Computed values

- tungsten carbide (space group P6̄m2), solute Au atoms, rich limits from the elemental reference phases or the onset of spontaneous vacancy formation, neglecting secondary compound phases: RPBE on r²SCAN geometries (remark: the same calculation in r2SCAN missed its lab check) equilibrium activation energy for diffusion by the W vacancy mechanism, relative to its most stable site (W-rich limit) 9.02 eV, equilibrium activation energy for diffusion by the W vacancy mechanism, relative to its most stable site (C-rich limit) 8.61 eV
- gas-phase SiH₄ activation by RhH(PF₃)₃ through oxidative addition to yield RhH₂(SiH₃)(PF₃)₃: ωB97X-D3(BJ) Hirshfeld atomic charge q(Rh) in the product 0.03 e
- gallium(III) nitride, Mn_Ga–Mg_Ga pair, charge -1, spin 2, about Cs symmetry, nucleus: Ga with 4 N at 1.95 to 1.96 Å, 3.17 Å from the atom with the most spin, mean of 2 alike: DD-PBE0 on HSE06 geometries (remark: the isotropic part lacks core polarization) A_iso(⁶⁹Ga) 9.39 MHz, ⁶⁹Ga anisotropic hyperfine parameter b (A∥ = a + 2b) 0.67 MHz
- silicon, Clᵢ, charge 0, spin 1/2, about C2 symmetry, nucleus: Cl with 2 Si at 2.17 Å, part of the defect, 2.17 Å from the atom with the most spin: r²SCAN on HSE06 geometries (remark: the cell is far too small for this state; sensitive to the k-mesh) ³⁵Cl quadrupole coupling constant -34.6 MHz, atomic spin population (Voronoi partitioning) 0.005 electrons
- polar orthorhombic (Pca21) ZrO2 with Y on 6.25% of the cation sites and W on 3.12% of the cation sites, stress-free, one quasi-random Zr29Y2WO64 cell, single domain, axis 1 the long one and 3 along the polarization as counted from fluorite: DFT (PBEsol) (remark: not checked against measurements) piezo coefficient d33 -2.7 pm/V, piezo coefficient d31 -3.1 pm/V, piezo coefficient d32 -3.0 pm/V, piezo coefficient d15 -3.2 pm/V, piezo coefficient d24 9.8 pm/V, d33,f (clamped film, along c) -4.61 pm/V
- Ca substitutional at the W site of freestanding single-layer 2H-WSe₂: dielectric-dependent range-separated hybrid r²SCAN q at E_F = E_VBM + E_g/2 -1 e, highest thermodynamically stable charge state 1 e, minimum stable charge state -2 e
- a single Cl adatom on bare α-quartz SiO2(0001), closed by siloxane bridges: transition-state theory on rev-vdW-DF2 (remark: the same calculation in r2SCAN+rVV10 missed its lab check on barriers; the prefactor is assumed, and may be tenfold off) k_hop per path along the easiest direction (T = 25 °C) 1.7e+11 s⁻¹
- amorphous Ga₂O₃, O atom (bonded to 3 Ga; 3.91 Å from the defect) at an O vacancy holding one H (charge +1; as H on metal; the missing O was bonded to 3 Ga; nearest metals Ga at 1.7 Å, Ga at 1.9 Å, Ga at 2.3 Å, Ga at 3.0 Å and Ga at 3.7 Å): HSE06 on r²SCAN geometries (remark: such values missed their lab check; a learned potential made the glass) ¹⁷O NMR quadrupolar coupling parameter C_Q 4.90 MHz
- zinc-blende GeSi (space group F-43m), interstitial Fe, ordered model, charge +1, 3 unpaired electrons, no free-carrier scattering, 1e20 defects/cm³: r²SCAN + T-matrix and Boltzmann transport (remark: this method missed its lab check on dopants that give free carriers; leaves out scattering by the defect's spin or reorientation; rough, as its electronic state depends on the k-points; the real, disordered material conducts heat much less well) lattice thermal conductivity reduction at 300 K 57 %, increase in thermal resistivity at 300 K 10 m K/kW
- amorphous In-Zn oxide (In:Zn = 2:1), Zn atom (bonded to 4 O; 2.31 Å from the defect) at an O vacancy holding two H (charge +2; as one H on metal and a hydroxyl; the missing O was bonded to 1 In and 2 Zn; nearest metals Zn at 1.7 Å, In at 2.1 Å, Zn at 2.5 Å, In at 3.4 Å and In at 3.5 Å): HSE06 on r²SCAN geometries (remark: such values missed their lab check; a learned potential made the glass; the sign means little, as η is near 1) ⁶⁷Zn quadrupole coupling C_Q (eQV_zz/h) 24.9 MHz
- HfO2 (space group Pca21), Ti on Hf's site next to interstitial H, charge +2, spin 1/2, about C1 symmetry, nucleus: Hf with 7 O at 2.03 to 2.23 Å, 3.17 Å from the atom with the most spin: HSE06 hybrid DFT (remark: the electron may be partly the host's own) atomic spin population (Voronoi partitioning) -0.005 electrons, integrated d spin density inside the atomic PAW sphere -0.005 electrons
- Hf(CH₃O)(CH₃)/HfN(100) with mixed Hf/N termination: optB88-vdW//rev-vdW-DF2 (remark: the same calculation in rev-vdW-DF2 missed its lab check) formation energy w.r.t. Hf(s) + CH₄(g) + H₂O(g) + H₂(g) -0.60 eV
- Al(CH₃)₂ on Al/Ir-terminated IrAl(110) with 2.9 preadsorbed CH₂CHCH₂ per nm², cell cross-section 1.02 nm^2: optB88-vdW//rev-vdW-DF2 (remark: the same calculation in rev-vdW-DF2 missed its lab check on clean surfaces) formation energy relative to Al(s), CH₄(g) and H₂(g) -0.64 eV, ΔΔE_ads vs. clean surface (positive = weaker binding) -0.11 eV
- amorphous SiC:H with a hydrogen content of 42 at.% (simulation cell Si₄₀C₄₄H₆₀), reaction Si-Si + CH3OH → Si-OCH3 + H-Si of one molecule with one Si-Si bond, final (product) state at a representative Si–Si bond (2.47 Å), attacked Si environment 3 C + 1 Si, leaving Si environment 3 C + 1 Si at 94°, 119° and 126° to the bond: r²SCAN+rVV10 (remark: the glass is a bond-switching model) distance between the attacked and leaving Si atoms 3.57 Å, distance of the molecule's oxygen atom from the attacked silicon atom 1.68 Å, distance d(O–H) between the molecule's O and the H being transferred 2.20 Å, distance between the leaving Si and the transferred H 1.49 Å
- OH-terminated m-ZrO₂(1̄11) (4.5 bridging OH nm⁻²), C atom (bonded to 3 H and Si; one of 3 alike) of intact adsorbed SiMe3(OEt), adsorbed at an areal density of 0.75/nm²: r²SCAN on r²SCAN+rVV10 geometries (remark: a bond of the surface opens) ground-state partial charge on C from Bader analysis -0.76 e, Bader charge on C in the core-hole state, including the charge of the hole -1.40 e, Bader electron gain ΔN of the adsorbate in response to core ionization (overestimates the transferred charge) 0.09, difference between the highest and lowest initial-state C 1s shifts of like atoms 0.18 eV
- Al vacancy close to the Si₃N₄/Al₀.₂₅Ga₀.₇₅N interface for the two polar orientations of Al₀.₂₅Ga₀.₇₅N, interface 2: N-polar Al₀.₂₅Ga₀.₇₅N(0001̄) against Si₃N₄, site 1.4 Å into Al₀.₂₅Ga₀.₇₅N with 4 N neighbours: HSE06 hybrid DFT (remark: one site in one model; includes a wider rearrangement of the stack; not converged with the cell's size; this method missed its lab check) trap energy E_T − E_V for the -2/-3 transition, with respect to the a-Si₃N₄ valence band 1.85 eV, (-2/-3) charge transition level below the CBM of amorphous Si₃N₄ 2.59 eV
- the sublimation Pt2(CO)2Cl4(s) → Pt2(CO)2Cl4(g), molecular crystal, space group P42/m, 2 formula units per primitive cell: rev-vdW-DF2 (remark: this method missed its lab check on differences between like compounds; this functional's sublimation energies depend on the pseudopotentials) magnitude of the static lattice energy (vibrations neglected) 83.3 kJ mol⁻¹, ΔH_sub(298 K) 78.5 kJ mol⁻¹, E_coh (relative to isolated molecules at the in-crystal geometry) 84.9 kJ mol⁻¹, molecular relaxation energy (gas-phase minimum minus isolated molecule at its crystal geometry) -1.6 kJ mol⁻¹
- CH₃N(CH₃)CH₂C(CH₃)O adsorbate on Ni₂Al₃(101̄1), Al-terminated: rev-vdW-DF2 (remark: this method missed its lab check) adsorption energy E_ads (negative = bound) -3.17 eV, formation energy ΔE_f with respect to gaseous CH₄, H₂O, NH₃ and H₂ 2.25 eV
- Al₇GaN₈ (space group Cm), Mn_Al, chemically ordered alloy, 4b site, 4 N neighbors, mean bond length 1.89 Å: HSE06 hybrid DFT (remark: this method missed its lab check) maximum stable charge state, q_max 2 e, lowest thermodynamically stable charge state -1 e
- α-Al2O3 (space group R-3c), Hf on Al's site next to Si on Al's site, charge -1, spin 1/2, about C3 symmetry, nucleus: Si with 3 O at 1.87 Å, part of the defect and with the most spin: PBEsol on HSE06 geometries (remark: this charge is never the stable one) atomic spin population (Voronoi partitioning) 0.444 electrons
- β-silicon nitride (space group P6₃/m), Hᵢ–O_N pair, N site with Si coordination number 3 and average bond distance 1.73 Å, supercell moment 1 μB for charge -1, 0 μB for charge -2, metastable atomic arrangement for charge -2: HISS (remark: one charge is never the lowest (negative U); a lower electronic state was found; the pair isn't bound at some charges; such barriers missed their lab check, and real ones can be far lower) classical electron trapping barrier from configuration-coordinate potential energy curves, defect charge -1 before capture 0.28 eV, E_b (Marcus), electron capture, q = -1 0.25 eV, non-radiative hole-capture barrier by Marcus theory, starting from charge state -2 2.17 eV
- bilayer of ZrSSe (S-Zr-Se from the bottom) on ZrSSe (Se-Zr-S from the bottom) with its upper layer shifted 5/12 of the cell's long diagonal from AcB BcA stacking, sites lettered from the bottom, anions in capitals, AcB CaB is at 1/3: r²SCAN+rVV10 (remark: not checked against measurements) energy relative to AcB CaB stacking 6.89 meV per unit cell, van der Waals gap (distance between facing atomic planes) 3.113 Å, ΔV (top vacuum − bottom vacuum) -6.2 mV
- Ce-substituted Pbca Hf₀.₅Zr₀.₅O₂ (antipolar orthorhombic), Ce/(all cations) = 12.5%, in-plane lattice fixed to the polar phase's (111) plane at 0% biaxial strain, most stable orientation of this phase, one Hf₁₄Zr₁₄Ce₄O₆₄ special quasirandom structure: DFT-LDA (remark: not checked against measurements) energy relative to the polar o-phase (Pca2_1) film -4.9 meV per formula unit
- 4H-silicon carbide, Sc_Si–P_C pair, 4H polytype, charge +1, spin 1/2, on the quasi-cubic site of C and the quasi-cubic site of Si, about Cs symmetry, nucleus: Si with 4 C at 1.87 to 1.89 Å, 4.48 Å from the atom with the most spin, mean of 2 alike: PBEsol on HSE06 geometries atomic spin population (Voronoi partitioning) 0.009 electrons
- rutile stannic oxide (space group P4₂/mnm), Cd_Sn, net spin moment: 1 μB for charge -1, 0 μB for charge -2: r2SCAN meta-GGA (remark: such barriers missed their lab check, and real ones can be far lower) classical electron trapping barrier from configuration-coordinate potential energy curves, defect charge -1 before capture 0.05 eV, E_b (Marcus), electron capture, q = -1 0.08 eV, non-radiative hole-capture barrier by Marcus theory, starting from charge state -2 0.04 eV
- perovskite BaZrO3 with 2 Na for Ba and 1 O vacancy in 8 formula units, lowest arrangement found, stress-free, space group Pmm2, pseudocubic axes a ≤ b ≤ c, single domain at 0 K and fixed strain: r²SCAN+rVV10 with PBEsol's Born charges and ε∞ (remark: not checked against measurements; the cell is polar, so this may be a frozen ferroelectric's response) large-signal permittivity along b over ±1 MV/cm 45.8, induced polarisation along the b axis at 1 MV/cm 3.96 μC/cm2, W_st (1 MV/cm, E ∥ b) 2.18 J/cm³
- five-coordinate site of α-AlF₃(011̄2), ligand transfer F* + Sn(acac)2 → acac* + SnF(acac), which hands acac to a top Al atom (originally bonded to 5 F), 1.92 nm^2 surface supercell: RPBE//r²SCAN+rVV10 (remark: not checked against measurements) ΔE_min of the bound states found relative to the separated reactants -1.80 eV, ΔE_reaction, most strongly bound state found to noninteracting products 0.93 eV
- substitutional Cu at the Ni site of the Σ5 (210)[001] symmetric tilt grain boundary in CsCl-type NiAl, Ni substitutional site, 0.3 Å off the boundary plane, 1 solute/0.73 nm²: r2SCAN meta-GGA (remark: not checked against measurements) energy of the segregated solute minus that of the solute on a substitutional site in bulk NiAl -0.31 eV
- CuAu-I ordered GaInAs₂ (space group P4̄m2), Sb_Ga, chemically ordered alloy, most stable configuration at every charge state: r2SCAN meta-GGA (remark: not checked against measurements) ε(2+/+) − E_v 0.24 eV, pressure coefficient of the (+2/+1) transition level relative to the valence band maximum 8 meV/GPa, pressure coefficient of the depth of the (+2/+1) charge transition level below the conduction band edge 88 meV/GPa
- ruthenium aluminide (space group Pm3̄m), randomly distributed Re_Al substitutional defects, 2.8 defects per 100 lattice sites, i.e. 6% of the Al sublattice: DFT (PBEsol) typical Re–Re NN distance 4.75 Å, typical d_NN(Re→Al) 2.96 Å, typical d_NN(Re→Ru) 2.53 Å, typical Al–Al NN distance 2.95 Å, typical d_NN(Al→Ru) 2.57 Å, typical Ru–Ru NN distance 2.97 Å
- SiH₂I₂* decomposition to SiH₂I* + I* over Co/Si-terminated CoSi(100) with 13.7 atoms/nm² of predeposited silicon, cell cross-section 1.17 nm^2: optB88-vdW//rev-vdW-DF2 (remark: the same calculation in rev-vdW-DF2 missed its lab check on clean surfaces' barriers; it binds differently on the clean surface) ΔE_TS relative to the clean surface (gas-phase reference for both) 1.95 eV
- MoSi₂(110) surface step SiBrCl(a) → SiBr(a) + Cl(a) (tetragonal phase, Mo/Si-terminated): r²SCAN+rVV10//rev-vdW-DF2 (remark: not checked against measurements) surface reaction energy ΔE, each adsorbate in its own cell -0.15 eV